monoclinic Cu₂ScF₈ [C2/m] was studied in r2SCAN, where its mean atomic volume equals 12 Å³/atom.

Within r2SCAN+rVV10, triclinic C₂₂H₂₀F₄I₂N₄O₂ [P1̄] is found to have an oxygen electric field gradient (Vzz) of -14.0 ×10²¹ V/m², an EFG asymmetry parameter η at the O site of 0.42, a modulus of the oxygen nuclear quadrupole coupling e²Qq/h of 8.68 MHz, a maximum oxygen nuclear quadrupole resonance (NQR) frequency of 2.52 MHz, an iodine electric field gradient (Vzz) of 133 ×10²¹ V/m² and an EFG asymmetry parameter η at the I site of 0.07.

Within r2SCAN+rVV10, monoclinic ordered Sr₂.₅Ca₀.₅Sb₂ [C2/m] is found to have a stiffness matrix element C46 of 0.0 GPa.

RhZnAl2 [I-4m2] was studied in r2SCAN, where its formation energy per atom equals -0.6 eV per atom.

tetragonal Mg₂HfRh₄Ga [P4/mmm] was studied in r2SCAN, where its 400–700 nm absorption cross section per volume of a sphere in water in the small-particle limit equals 16 μm²/μm³ and its 700–1350 nm absorption cross section per volume of a sphere in water in the small-particle limit equals 5.5 μm²/μm³.

Within r2SCAN+U, rhombohedral Mg₃Ni₅O₈ [R3̄m] is found to have a stiffness matrix element C11 of 349 GPa, a stiffness matrix element C12 of 114 GPa, a stiffness matrix element C13 of 115 GPa, a stiffness matrix element C33 of 337 GPa, a stiffness matrix element C44 of 119 GPa and a stiffness matrix element C14 of -3.5 GPa.

Within r2SCAN, Ba2Cu6GaSi [R-3m] (remark: metallic, and in good metals electrons carry most of the heat) is found to have a B/G of 2.80, a longitudinal sound velocity of 4.05 km s⁻¹, a transverse speed of sound of 1.99 km s⁻¹, an average sound speed v_avg of 2.24 km s⁻¹, a Debye temperature TD of 248 K and a minimum lattice thermal conductivity κ_min of 0.62 W/(m K).

Ir4SiP [P4/mmm] was studied in r2SCAN, where its L* equals 73, its CIELAB a* equals 19, its colour coordinate b* equals 7 and its metric chroma C*ab equals 20.

orthorhombic La₂PdPtAl₂ [Pmc2₁] was studied in r2SCAN, where its imaginary part of the interband dielectric function at 0.5 eV equals 59, its imaginary part of the interband dielectric function at 0.75 eV equals 49, its imaginary part of the interband dielectric function at 1 eV equals 45, its imaginary part of the interband dielectric function at 1.25 eV equals 39, its imaginary part of the interband dielectric function at 1.5 eV equals 29 and its imaginary part of the interband dielectric function at 2 eV equals 17.

CuAgGa2 [R3m] was studied in r2SCAN, where its Ga 4p orbital occupancy per atom equals 2.3 and its centre of gravity of the occupied Ga 4p states with respect to the Fermi energy equals -4.23 eV.

Within r2SCAN+U shifted to the HSE06 gap, BaZnMnF7 [P21/c] is found to have a threshold energy for direct absorption of 1 per micrometer of 3.73 eV, a calculated energy difference ΔE (absorption onset minus band gap) of 0.11 eV, a threshold energy for direct absorption of 10 per micrometer of 6.42 eV, an α at 589 nm (direct transitions only) of 0.00 per μm and a limiting efficiency of a 0.5-micrometre-thick solar cell based on the direct absorption spectrum of 0.5 %.

Within r2SCAN, Nb4Co2N [Fd-3m] is found to have a mean atomic volume of 14 Å³/atom.